α-Ti(HAsO4)2·H2O: calculated and measured properties

### Density
| source | value | notes |
|---|---|---|
| r2SCAN+rVV10 | 3.43 g/cm³ | calculated |
| expt. | 3.34 g/cm³ | α |